Computed values

Compound; Space group; System; lab value; Functional; Remark; B_0 [GPa]
ZrGeTe; P4/nmm, tetragonal; -; -; MACE-MPA-0 (machine-learned potential); doubtful: it relaxed to a cell whose proportions differ from the given one's by over 8%; 90
CsCl-type cesium bromide; -; -; bulk modulus = 16.7 GPa; SevenNet-0 (machine-learned potential); -; 12
SnZnSe2; R-3m, rhombohedral; -; -; PET-OMat-S (machine-learned potential); -; 56
Fe4C; Pm-3m; on the lattice of Fe4N; -; PET-OMat-S (machine-learned potential); -; 178
Ba3ZrHf2O9; P-3m1, trigonal; -; -; MACE-MPA-0 (machine-learned potential); -; 156
Li8GeO6; P63cm; -; -; PET-MAD-S 1.6 (machine-learned potential); -; 81
SiSn; Fm-3m, cubic; -; -; PET-OMat-S (machine-learned potential); -; 48
cubic double perovskite BYNO; -; -; -; DFT-PBEsol; -; 149